Simulation summary

1. amorphous SiO2 with a methylated surface, used as a model of SiOCH, having 2.8 Si-CH3 and 1.4 OH per square nanometer, (1-ethyl-1,4-cyclohexadiene)(ethylbenzene)ruthenium adsorbed on a full inhibitor layer of acetic acid (bound by AcOH + OH* → C2H3O2* + H2O; 0.7 per nm²), at a gas pressure of 10 Pa, in a 1.45 nm² simulation cell: transition-state theory on optB88-vdW//r2SCAN+rVV10 (remark: not checked against measurements; crowded by its periodic images; one patch of a glass that a learned potential made; the slab may have a lower form; with estimated vibrations) lg θeq for molecular adsorption at 250 °C, with no reactions considered -5.6
2. Ru (0001), bare, H2O adsorbed on a full inhibitor layer of trimethoxy(propyl)silane (bound by Si(nPr)(OMe)3 → SiC6H15O3* + ½ H2; 1.9 per nm²), at a gas pressure of 10 Pa, in a 1.57 nm² simulation cell: transition-state theory on optB88-vdW//r2SCAN+rVV10 (remark: r2SCAN+rVV10 missed its lab check on layers' densities and losses) lg θeq for molecular adsorption at 250 °C, with no reactions considered -10.2
3. amorphous Si3N4 with surface densities of 4.3 NH2 and 4.3 NH per nm², (dimethylamino)trimethylsilane adsorbed, at a gas pressure of 10 Pa, in a 1.16 nm² simulation cell: transition-state theory on optB88-vdW//r2SCAN+rVV10 (remark: not checked against measurements; one patch of a glass that a learned potential made; the slab has a lower form) lg θeq for molecular adsorption at 250 °C, with no reactions considered -6.3
4. a-Al2O3 with a surface OH coverage of 7.2 per nm², tetrakis(dimethylamido)molybdenum adsorbed on a full inhibitor layer of (dimethylamino)trimethylsilane (bound by SiMe3(NMe2) + H* → SiC3H9* + C2H7N; 2.7 per nm²), less one molecule per cell,, at a gas pressure of 10 Pa, in a 1.11 nm² simulation cell: transition-state theory on optB88-vdW//r2SCAN+rVV10 (remark: not checked against measurements; one patch of a glass that a learned potential made; the slab has a lower form; with estimated vibrations) lg θeq for molecular adsorption at 250 °C, with no reactions considered -4.2
5. W (110), bare, ethanethiol adsorbed, at a gas pressure of 10 Pa, in a 1.13 nm² simulation cell: transition-state theory on rev-vdW-DF2//r2SCAN+rVV10 (remark: this method missed its lab check on desorption) lg θeq for molecular adsorption at 250 °C, with no reactions considered 0.0